Relaxed structures from a DFT study of these cases:
- HfCl4 adsorbed on a full inhibitor layer of butanethiol (bound by BuSH + OH* → C4H9S* + H2O; 5.5 per nm²) on hydroxylated wurtzite ZnO(0001), with 5.6 bridging OH per nm²
- the reaction [C4H9S]* + HfCl4 → Cl* + [C4H9S]HfCl3* at a full inhibitor layer of butanethiol (bound by BuSH + OH* → C4H9S* + H2O; 5.5 per nm²) on hydroxylated wurtzite ZnO(0001), with 5.6 bridging OH per nm²
- the reaction HfCl4 → HfCl3* + Cl* at a full inhibitor layer of butanethiol (bound by BuSH + OH* → C4H9S* + H2O; 5.5 per nm²) on hydroxylated wurtzite ZnO(0001), with 5.6 bridging OH per nm²
- HfCl4 adsorbed on a full inhibitor layer of butanethiol (bound by BuSH + OH* → C4H9S* + H2O; 5.5 per nm²), less one molecule per cell, on hydroxylated wurtzite ZnO(0001), with 5.6 bridging OH per nm²
- the reaction O-H* + HfCl4 → O-HfCl3* + HCl at a full inhibitor layer of butanethiol (bound by BuSH + OH* → C4H9S* + H2O; 5.5 per nm²), less one molecule per cell, on hydroxylated wurtzite ZnO(0001), with 5.6 bridging OH per nm²
- the reaction HfCl4 → HfCl3* + Cl* at a full inhibitor layer of butanethiol (bound by BuSH + OH* → C4H9S* + H2O; 5.5 per nm²), less one molecule per cell, on hydroxylated wurtzite ZnO(0001), with 5.6 bridging OH per nm²
- the reaction [C4H9S]* + HfCl4 → Cl* + [C4H9S]HfCl3 at a full inhibitor layer of butanethiol (bound by BuSH + OH* → C4H9S* + H2O; 5.5 per nm²), less one molecule per cell, on hydroxylated wurtzite ZnO(0001), with 5.6 bridging OH per nm²

They can include metastable forms and reference structures, such as a clean host or a free molecule. Learned potentials proposed many of the starting structures, and made any amorphous part.

A slab (C32H80O64S8Zn64), relaxed in r2SCAN+rVV10 with the first 72 atoms held:
248
Lattice="12.9027 0 0 -6.4513 11.174 0 0 0 30" pbc="T T F"
H -0.041 1.796 6
H 6.411 1.796 6
H -1.653 4.59 6
H 4.798 4.59 6
H -3.266 7.383 6
H 3.185 7.383 6
H -4.879 10.177 6
H 1.572 10.177 6
O -0.044 1.796 6.964
O 3.194 1.811 6.997
O 6.407 1.796 6.964
O 9.645 1.811 6.997
O -1.657 4.589 6.964
O 1.581 4.605 6.997
O 4.794 4.589 6.964
O 8.033 4.605 6.997
O -3.27 7.383 6.964
O -0.032 7.398 6.997
O 3.182 7.383 6.964
O 6.42 7.398 6.997
O -4.883 10.176 6.964
O -1.644 10.192 6.997
O 1.569 10.176 6.964
O 4.807 10.192 6.997
Zn 4.696 0.817 7.592
Zn 11.148 0.817 7.592
Zn 1.662 0.919 7.625
Zn 8.113 0.919 7.625
Zn 3.084 3.61 7.592
Zn 9.535 3.61 7.592
Zn 0.049 3.712 7.625
Zn 6.5 3.712 7.625
Zn 1.471 6.404 7.592
Zn 7.922 6.404 7.592
Zn -1.564 6.506 7.625
Zn 4.887 6.506 7.625
Zn -0.142 9.197 7.592
Zn 6.309 9.197 7.592
Zn -3.177 9.299 7.625
Zn 3.275 9.299 7.625
O 1.54 0.836 9.559
O 7.991 0.836 9.559
O 4.808 0.884 9.586
O 11.26 0.884 9.586
O -0.073 3.629 9.559
O 6.379 3.629 9.559
O 3.196 3.677 9.586
O 9.647 3.677 9.586
O -1.686 6.423 9.559
O 4.766 6.423 9.559
O 1.583 6.471 9.586
O 8.034 6.471 9.586
O -3.298 9.216 9.559
O 3.153 9.216 9.559
O -0.03 9.264 9.586
O 6.421 9.264 9.586
Zn 3.163 1.796 10.166
Zn 9.615 1.796 10.166
Zn 1.551 4.59 10.166
Zn 8.002 4.59 10.166
Zn -0.062 7.383 10.166
Zn 6.389 7.383 10.166
Zn -1.675 10.177 10.166
Zn 4.776 10.177 10.166
Zn -0.034 1.787 10.272
Zn 6.417 1.787 10.272
Zn -1.647 4.58 10.272
Zn 4.804 4.58 10.272
Zn -3.26 7.374 10.272
Zn 3.191 7.374 10.272
Zn -4.873 10.168 10.272
Zn 1.578 10.168 10.272
O 9.648 1.832 12.138
O 1.527 4.529 12.137
O -0.031 7.421 12.142
O 4.761 10.116 12.139
O 6.384 1.735 12.204
O -0.051 1.802 12.223
O 3.156 1.792 12.158
O -1.662 4.59 12.226
O 4.818 4.625 12.204
O 8.001 4.59 12.159
O -3.289 7.322 12.205
O 3.174 7.388 12.22
O 6.389 7.381 12.16
O -4.853 10.212 12.205
O -1.668 10.169 12.159
O 1.566 10.173 12.225
Zn 11.226 0.814 12.742
Zn 1.547 6.4 12.738
Zn 4.736 0.845 12.848
Zn 8.061 0.883 12.796
Zn 6.412 3.616 12.776
Zn 3.186 3.667 12.763
Zn 9.602 3.676 12.846
Zn -1.616 6.473 12.808
Zn -3.261 9.201 12.781
Zn 6.42 9.255 12.771
Zn 1.56 0.89 12.886
Zn -0.068 3.656 12.907
Zn 7.969 6.439 12.864
Zn 4.79 6.481 12.876
Zn 3.163 9.243 12.901
Zn -0.068 9.262 12.864
O 11.24 0.678 14.675
O 8.171 0.945 14.728
O 6.402 3.469 14.7
O 3.31 3.725 14.705
O 1.567 6.257 14.669
O -1.505 6.533 14.744
O -3.262 9.059 14.704
O 6.553 9.314 14.713
O 4.67 0.847 14.839
O 9.573 3.723 14.843
O 1.51 0.92 14.871
O -0.15 3.65 14.896
O 7.914 6.45 14.86
O 4.742 6.516 14.857
O 3.091 9.237 14.887
O -0.076 9.313 14.868
Zn 6.42 1.655 15.412
Zn 9.766 1.833 15.407
Zn 4.9 4.615 15.396
Zn 0.099 7.411 15.419
Zn -4.752 10.198 15.411
Zn -0.171 1.748 15.502
Zn 3.143 1.9 15.495
Zn 1.604 4.465 15.454
Zn 7.899 4.556 15.495
Zn -1.707 4.701 15.503
Zn -3.24 7.255 15.45
Zn 3.062 7.335 15.489
Zn 6.363 7.493 15.506
Zn -1.759 10.138 15.513
Zn 4.841 10.06 15.451
Zn 1.557 10.299 15.511
S 6.776 0.21 17.288
S 11.189 1.551 17.308
S 1.971 2.963 17.307
S 6.344 4.42 17.277
S -2.905 5.764 17.31
S 1.548 7.091 17.293
S 5.185 8.604 17.314
S -3.283 9.933 17.309
H 8.417 1.854 18.008
H 3.342 4.735 18.224
H -1.452 7.497 18.172
H 6.532 10.404 18.209
H 3.928 0.816 18.302
H -0.851 3.547 18.335
H 7.143 6.403 18.382
H 2.326 9.089 18.376
C 7.609 1.308 18.501
C -1.762 6.516 18.539
H 7.296 8.832 18.46
C 6.348 9.371 18.515
H 4.008 3.139 18.585
C 3.086 3.725 18.554
H -0.873 5.885 18.602
C -1.557 2.777 18.655
C 6.455 5.602 18.665
C 1.673 8.269 18.683
C -3.041 11.109 18.688
H 6.848 2.042 18.774
H 10.37 3.25 18.793
H 5.465 6.043 18.807
H 0.676 8.682 18.856
H 2.423 0.246 19.039
H -1.303 10.058 19.303
H 9.045 0.046 19.477
C 8.119 0.575 19.726
H -0.07 1.697 19.745
H 7.941 4.491 19.732
H 3.22 7.207 19.708
H -3.281 7.341 19.801
C -2.211 10.444 19.776
C -1.069 2.109 19.929
C 2.412 3.76 19.912
H 1.547 4.431 19.859
C 6.94 4.897 19.919
C -2.436 6.646 19.892
C 2.216 7.589 19.928
C 5.788 9.323 19.924
H 4.878 9.931 19.973
H 0.942 10.988 20.03
H 2.016 2.766 20.146
H 6.292 4.038 20.121
H 11.186 1.257 20.167
H -2.86 5.679 20.188
H 1.594 6.72 20.172
H 5.491 8.296 20.164
H -2.758 9.581 20.169
H 5.07 1.116 20.509
H 9.051 2.321 20.571
H -0.982 8.05 20.633
H 3.755 5.2 20.775
H -5.164 9.26 20.825
H -5.863 10.865 20.751
C 4.625 0.202 20.924
C 8.352 1.539 20.885
H -0.38 3.916 20.869
H 7.614 6.668 20.944
H 2.896 9.397 20.856
C 3.352 4.212 21.022
C -1.474 7.132 20.971
C 6.8 9.815 20.952
H 7.411 2.052 21.11
C -1.021 3.064 21.117
H 4.212 3.533 21.065
C 6.969 5.804 21.142
H -0.677 6.389 21.1
C 2.276 8.537 21.119
H 2.666 1.068 21.304
H 10.881 3.478 21.295
H 5.964 6.206 21.318
H 1.273 8.936 21.314
H -1.037 10.897 21.514
C 3.464 0.554 21.843
H 9.81 0.332 21.947
C 8.868 0.852 22.141
H 0.472 1.94 22.215
H 8.448 4.649 22.227
H 3.805 7.445 22.2
H -2.959 8.128 22.197
H 1.764 4.868 22.342
C -2.171 7.376 22.302
H -3.419 10.824 22.283
C -0.515 2.381 22.38
C 2.667 4.253 22.381
C 7.451 5.069 22.385
C 2.82 7.884 22.38
C 6.301 9.662 22.381
H 8.153 0.108 22.5
H 5.349 10.18 22.521
H 6.782 4.239 22.629
H 6.139 8.608 22.625
H 3.783 1.205 22.66
H 11.717 1.574 22.682
H 2.366 3.253 22.696
H -2.641 6.461 22.67
H 2.162 7.085 22.726
H 9.041 1.57 22.946
H -1.474 7.727 23.065
H 7.011 10.069 23.104
H -0.432 3.08 23.214
H 3.32 4.668 23.151
H 2.924 8.608 23.191
H 7.498 5.728 23.254

A slab (C32H80O64S8Zn64), relaxed in r2SCAN+rVV10 with the first 72 atoms held:
248
Lattice="12.9027 0 0 -6.4513 11.174 0 0 0 30" pbc="T T F"
H -0.041 1.796 6
H 6.411 1.796 6
H -1.653 4.59 6
H 4.798 4.59 6
H -3.266 7.383 6
H 3.185 7.383 6
H -4.879 10.177 6
H 1.572 10.177 6
O -0.044 1.796 6.964
O 3.194 1.811 6.997
O 6.407 1.796 6.964
O 9.645 1.811 6.997
O -1.657 4.589 6.964
O 1.581 4.605 6.997
O 4.794 4.589 6.964
O 8.033 4.605 6.997
O -3.27 7.383 6.964
O -0.032 7.398 6.997
O 3.182 7.383 6.964
O 6.42 7.398 6.997
O -4.883 10.176 6.964
O -1.644 10.192 6.997
O 1.569 10.176 6.964
O 4.807 10.192 6.997
Zn 4.696 0.817 7.592
Zn 11.148 0.817 7.592
Zn 1.662 0.919 7.625
Zn 8.113 0.919 7.625
Zn 3.084 3.61 7.592
Zn 9.535 3.61 7.592
Zn 0.049 3.712 7.625
Zn 6.5 3.712 7.625
Zn 1.471 6.404 7.592
Zn 7.922 6.404 7.592
Zn -1.564 6.506 7.625
Zn 4.887 6.506 7.625
Zn -0.142 9.197 7.592
Zn 6.309 9.197 7.592
Zn -3.177 9.299 7.625
Zn 3.275 9.299 7.625
O 1.54 0.836 9.559
O 7.991 0.836 9.559
O 4.808 0.884 9.586
O 11.26 0.884 9.586
O -0.073 3.629 9.559
O 6.379 3.629 9.559
O 3.196 3.677 9.586
O 9.647 3.677 9.586
O -1.686 6.423 9.559
O 4.766 6.423 9.559
O 1.583 6.471 9.586
O 8.034 6.471 9.586
O -3.298 9.216 9.559
O 3.153 9.216 9.559
O -0.03 9.264 9.586
O 6.421 9.264 9.586
Zn 3.163 1.796 10.166
Zn 9.615 1.796 10.166
Zn 1.551 4.59 10.166
Zn 8.002 4.59 10.166
Zn -0.062 7.383 10.166
Zn 6.389 7.383 10.166
Zn -1.675 10.177 10.166
Zn 4.776 10.177 10.166
Zn -0.034 1.787 10.272
Zn 6.417 1.787 10.272
Zn -1.647 4.58 10.272
Zn 4.804 4.58 10.272
Zn -3.26 7.374 10.272
Zn 3.191 7.374 10.272
Zn -4.873 10.168 10.272
Zn 1.578 10.168 10.272
O 9.648 1.832 12.138
O 1.528 4.531 12.136
O -0.03 7.425 12.139
O 4.764 10.118 12.138
O 6.384 1.735 12.204
O -0.049 1.803 12.223
O 3.155 1.793 12.158
O -1.66 4.59 12.224
O 4.82 4.625 12.203
O 8.002 4.59 12.158
O -3.288 7.323 12.203
O 3.178 7.39 12.219
O 6.391 7.382 12.158
O -4.852 10.214 12.204
O -1.667 10.174 12.158
O 1.569 10.175 12.224
Zn 11.227 0.815 12.745
Zn 1.548 6.404 12.735
Zn 8.06 0.885 12.801
Zn 6.413 3.616 12.778
Zn 3.186 3.669 12.766
Zn 9.604 3.676 12.849
Zn -1.614 6.474 12.805
Zn -3.259 9.204 12.777
Zn 6.422 9.255 12.774
Zn 4.736 0.849 12.856
Zn 1.561 0.891 12.89
Zn -0.066 3.658 12.91
Zn 7.971 6.44 12.863
Zn 4.793 6.481 12.877
Zn 3.167 9.246 12.902
Zn -0.067 9.266 12.863
O 11.242 0.678 14.676
O 8.169 0.946 14.733
O 6.404 3.465 14.7
O 3.31 3.732 14.705
O 1.569 6.266 14.663
O -1.501 6.535 14.738
O -3.256 9.058 14.696
O 6.558 9.316 14.714
O 4.665 0.856 14.847
O 9.577 3.723 14.844
O 1.508 0.92 14.876
O -0.15 3.656 14.898
O 4.747 6.517 14.857
O 7.916 6.45 14.857
O 3.097 9.242 14.887
O -0.075 9.32 14.865
Zn 6.42 1.654 15.425
Zn 9.765 1.831 15.412
Zn 4.906 4.615 15.397
Zn -3.238 7.258 15.444
Zn 0.099 7.418 15.413
Zn -4.744 10.195 15.415
Zn -0.173 1.754 15.505
Zn 3.129 1.912 15.498
Zn 1.604 4.481 15.458
Zn 7.904 4.557 15.492
Zn -1.709 4.707 15.506
Zn 3.07 7.339 15.485
Zn 6.366 7.494 15.51
Zn -1.759 10.144 15.512
Zn 4.847 10.061 15.455
Zn 1.559 10.297 15.514
S 6.775 0.202 17.299
S 11.188 1.559 17.31
S 1.96 3.002 17.313
S 6.361 4.422 17.273
S -2.898 5.797 17.312
S 1.556 7.103 17.28
S 5.196 8.608 17.321
S -3.272 9.94 17.309
H 8.396 1.866 18.023
H 3.942 0.862 18.203
H 3.29 4.793 18.246
H -1.47 7.563 18.153
H 6.564 10.403 18.198
H -0.917 3.605 18.299
H 7.108 6.441 18.357
H 2.316 9.098 18.384
C 7.606 1.296 18.518
H 4.058 3.22 18.486
C 3.108 3.755 18.539
C -1.742 6.57 18.519
H 7.312 8.826 18.462
C 6.37 9.375 18.514
C 3.376 0.024 18.618
C -1.576 2.804 18.643
H -0.835 5.964 18.553
C 6.477 5.603 18.664
C 1.687 8.258 18.688
H 6.834 2.011 18.812
H 10.334 3.231 18.805
H 2.381 0.389 18.886
H 5.472 5.989 18.854
H 0.685 8.644 18.891
H 9.084 0.055 19.459
H -1.391 10.205 19.482
C 8.147 0.559 19.728
H -0.005 1.817 19.703
H 8.073 4.584 19.661
H 3.284 7.215 19.654
H -3.256 7.325 19.835
C -2.346 10.622 19.82
C -1.023 2.171 19.908
C 2.531 3.689 19.94
C 7.054 4.917 19.889
C -2.38 6.667 19.892
C 2.273 7.559 19.903
C 5.817 9.349 19.927
H 1.612 4.285 19.982
H 4.913 9.969 19.976
H 0.993 10.95 20.031
H 6.474 4.013 20.103
H 1.682 6.663 20.129
H 11.286 1.286 20.166
H 2.242 2.657 20.168
H -2.748 5.68 20.196
H 5.511 8.328 20.182
H -2.928 9.794 20.24
H 4.963 1.311 20.454
H 9.012 2.345 20.563
H -1.037 8.177 20.633
H -5.792 10.881 20.715
H -0.442 4.038 20.808
H 3.781 5.229 20.766
H -5.137 9.257 20.826
C 4.361 0.503 20.89
C 8.375 1.516 20.894
H 4.455 3.617 20.893
H 7.651 6.715 20.916
C -1.402 7.191 20.939
H 2.928 9.35 20.888
C 6.845 9.841 20.941
C 3.524 4.188 20.984
H -0.523 6.536 20.972
C -1.003 3.138 21.086
C 7.062 5.813 21.121
C 2.324 8.47 21.123
H 3.408 0.958 21.188
H 7.416 1.97 21.17
H 10.877 3.472 21.302
H 6.04 6.153 21.328
H 1.315 8.841 21.339
H -0.441 10.643 21.845
H 9.954 0.393 21.867
C 8.992 0.848 22.114
H 0.621 2.156 22.129
C -1.391 11.111 22.118
H 8.63 4.725 22.15
H 3.886 7.378 22.159
C -0.394 2.508 22.331
C 7.618 5.093 22.343
C -2.028 7.277 22.324
H -2.923 7.906 22.311
C 2.996 4.07 22.406
C 2.887 7.777 22.355
C 6.347 9.73 22.376
H 8.345 0.055 22.499
H 2.031 4.574 22.511
H 5.41 10.278 22.51
H 6.999 4.228 22.599
H 6.155 8.686 22.64
H -2.006 10.347 22.599
H 11.922 1.647 22.659
H 2.849 3.023 22.684
H -2.328 6.288 22.679
H 2.253 6.941 22.66
H 5.272 0.714 22.856
H 9.159 1.567 22.919
H 3.686 4.514 23.127
H -1.333 7.7 23.054
H -5.831 10.13 23.087
H -0.343 3.215 23.162
H 7.66 5.747 23.216
H 2.965 8.465 23.2

A slab (C32Cl4H80HfO64S8Zn64), relaxed in r2SCAN+rVV10 with the first 72 atoms held:
253
Lattice="12.9027 0 0 -6.4513 11.174 0 0 0 35" pbc="T T F"
H -0.041 1.796 6
H 6.411 1.796 6
H -1.653 4.59 6
H 4.798 4.59 6
H -3.266 7.383 6
H 3.185 7.383 6
H -4.879 10.177 6
H 1.572 10.177 6
O -0.044 1.796 6.964
O 3.194 1.811 6.997
O 6.407 1.796 6.964
O 9.645 1.811 6.997
O -1.657 4.589 6.964
O 1.581 4.605 6.997
O 4.794 4.589 6.964
O 8.033 4.605 6.997
O -3.27 7.383 6.964
O -0.032 7.398 6.997
O 3.182 7.383 6.964
O 6.42 7.398 6.997
O -4.883 10.176 6.964
O -1.644 10.192 6.997
O 1.569 10.176 6.964
O 4.807 10.192 6.997
Zn 4.696 0.817 7.592
Zn 11.148 0.817 7.592
Zn 1.662 0.919 7.625
Zn 8.113 0.919 7.625
Zn 3.084 3.61 7.592
Zn 9.535 3.61 7.592
Zn 0.049 3.712 7.625
Zn 6.5 3.712 7.625
Zn 1.471 6.404 7.592
Zn 7.922 6.404 7.592
Zn -1.564 6.506 7.625
Zn 4.887 6.506 7.625
Zn -0.142 9.197 7.592
Zn 6.309 9.197 7.592
Zn -3.177 9.299 7.625
Zn 3.275 9.299 7.625
O 1.54 0.836 9.559
O 7.991 0.836 9.559
O 4.808 0.884 9.586
O 11.26 0.884 9.586
O -0.073 3.629 9.559
O 6.379 3.629 9.559
O 3.196 3.677 9.586
O 9.647 3.677 9.586
O -1.686 6.423 9.559
O 4.766 6.423 9.559
O 1.583 6.471 9.586
O 8.034 6.471 9.586
O -3.298 9.216 9.559
O 3.153 9.216 9.559
O -0.03 9.264 9.586
O 6.421 9.264 9.586
Zn 3.163 1.796 10.166
Zn 9.615 1.796 10.166
Zn 1.551 4.59 10.166
Zn 8.002 4.59 10.166
Zn -0.062 7.383 10.166
Zn 6.389 7.383 10.166
Zn -1.675 10.177 10.166
Zn 4.776 10.177 10.166
Zn -0.034 1.787 10.272
Zn 6.417 1.787 10.272
Zn -1.647 4.58 10.272
Zn 4.804 4.58 10.272
Zn -3.26 7.374 10.272
Zn 3.191 7.374 10.272
Zn -4.873 10.168 10.272
Zn 1.578 10.168 10.272
O 9.647 1.874 12.131
O 7.989 4.624 12.123
O 6.372 7.369 12.119
O 4.721 10.183 12.146
O 6.418 1.726 12.189
O -0.029 1.804 12.233
O 3.191 1.78 12.178
O 1.586 4.548 12.155
O 4.793 4.536 12.189
O -1.632 4.603 12.205
O -3.28 7.36 12.227
O -0.028 7.393 12.16
O 3.172 7.389 12.214
O -1.673 10.183 12.174
O 1.562 10.178 12.23
O -4.888 10.157 12.262
Zn 1.584 0.866 12.535
Zn 6.308 9.204 12.743
Zn 8.081 0.892 12.821
Zn 11.198 0.875 12.778
Zn 6.437 3.613 12.766
Zn 9.602 3.739 12.822
Zn 1.561 6.412 12.836
Zn 4.786 6.412 12.801
Zn 4.805 0.865 12.896
Zn 3.187 3.648 12.894
Zn -0.036 3.706 12.902
Zn -1.619 6.458 12.869
Zn 7.959 6.45 12.858
Zn -3.218 9.204 12.854
Zn -0.062 9.239 12.862
Zn 3.148 9.226 12.911
O 11.273 0.889 14.717
O 8.26 0.954 14.745
O 6.458 3.439 14.66
O 4.768 6.296 14.705
O 6.273 9.232 14.687
O 3.271 3.551 14.848
O -0.015 3.652 14.828
O 9.534 3.908 14.758
O 1.608 6.32 14.788
O -1.591 6.535 14.801
O 7.855 6.53 14.81
O -3.27 9.244 14.83
O 4.76 0.907 14.856
O 3.107 9.227 14.902
O -0.084 9.288 14.859
Zn -4.985 10.014 15.317
Zn 9.754 2.038 15.374
Zn 4.929 4.487 15.417
Zn 4.731 10.211 15.382
Zn 6.539 1.668 15.516
Zn 1.625 4.466 15.496
Zn 7.871 4.65 15.507
Zn -3.327 7.358 15.496
Zn 6.22 7.402 15.518
Zn -1.684 10.224 15.488
Zn 1.572 10.26 15.509
Zn -0.154 1.866 15.571
Zn 3.117 7.279 15.577
Zn 0.014 7.406 15.561
Zn -1.791 4.814 15.725
Zn 3.309 1.823 15.927
O 1.325 0.664 16.054
S -1.693 2.969 17.102
S 6.418 4.026 17.271
S 4.595 7.193 17.292
S 7.071 0.101 17.351
S -3.347 6.133 17.406
Cl -5.135 8.939 17.4
S 2.018 3.023 17.589
S 0.782 6.831 17.597
Cl 5.228 10.845 17.606
H 9.197 1.177 17.676
S -2.655 11.137 17.651
H 3.385 4.912 17.942
Hf 1.252 0.226 18.165
C 8.34 0.997 18.326
H 7.889 1.967 18.541
H 3.78 9.098 18.537
C 3.181 4.05 18.58
H -2.85 8.19 18.575
H 4.11 3.488 18.673
H 9.565 3.505 18.709
H 7.07 5.806 18.716
H 5.278 1.491 18.758
C 10.587 3.135 18.805
C 6.405 4.949 18.845
C -2.761 7.132 18.83
C 4.063 8.08 18.796
H -0.427 8.536 18.835
H 1.291 8.866 18.761
C 0.559 8.077 18.923
H 5.392 5.33 18.958
H -1.707 6.896 18.962
C 4.505 0.813 19.122
H 3.158 7.548 19.092
H 10.576 2.12 19.196
H -1.637 5.068 19.448
H 3.675 1.421 19.492
H 9.881 0.162 19.572
C 8.797 0.303 19.62
H -0.428 3.816 19.563
H 6.054 8.424 19.56
C -1.486 4.025 19.711
H 1.926 10.472 19.686
Cl 0.153 1.439 19.904
C 2.698 4.534 19.938
H 1.641 4.802 19.89
C 5.084 8.067 19.918
H 6.269 3.152 20.028
H 7.87 3.86 19.975
C 6.807 4.107 20.041
H 8.35 7.281 19.999
H 3.239 5.473 20.126
C -3.563 6.821 20.083
H -0.389 10.846 20.069
H 9.183 5.74 20.159
Cl -4.549 10.135 20.17
H -1.987 10.139 20.224
C -1.441 11.082 20.237
H 5.234 7.04 20.263
C 0.752 7.441 20.29
H 0.062 6.599 20.402
H 1.754 7.009 20.353
H 8.772 2.127 20.743
H 4.649 9.979 20.777
C 8.456 1.091 20.881
H 7.371 1.128 21.01
H 3.997 3.216 21.007
H 2.312 2.731 21.062
C 2.977 3.6 21.105
C 4.622 8.931 21.086
C -1.87 3.761 21.171
H -2.695 8.4 21.238
H 1.198 9.306 21.242
H 10.873 2.687 21.305
C -2.865 7.325 21.34
H 3.573 8.7 21.315
H 10.076 4.244 21.397
C 6.531 4.826 21.358
H 5.462 5.051 21.419
H 7.044 5.792 21.357
H -1.878 6.857 21.409
C 0.568 8.431 21.429
H -0.459 8.794 21.425
C 4.795 0.598 21.585
H 5.268 1.586 21.558
H 3.722 0.78 21.699
H 0.096 3.605 22.021
H -0.538 5.251 22.025
C 9.118 0.549 22.14
H 10.207 0.579 22.053
H 6.513 9.022 22.123
C -0.806 4.202 22.161
C 5.477 8.748 22.33
H 2.387 10.685 22.337
H 8.019 3.779 22.543
C 2.846 4.3 22.452
H 3.576 5.111 22.542
H 6.407 3.075 22.64
C 6.953 4.02 22.578
H 1.857 4.743 22.58
C -3.643 7.06 22.62
H 8.279 7.541 22.589
H 5.46 7.707 22.67
H -0.068 10.835 22.738
H 9.102 5.99 22.774
H 1.937 7.481 22.82
C 0.908 7.851 22.793
C -1.144 11.009 22.796
H -1.636 10.038 22.888
H 8.834 1.14 23.014
H 0.253 7.014 23.045
H -1.139 4.074 23.194
H 5.123 9.374 23.153
H 3.013 3.609 23.28
H 6.768 4.573 23.501
H -3.111 7.445 23.493
H 0.801 8.6 23.581
H 5.108 0.394 23.712
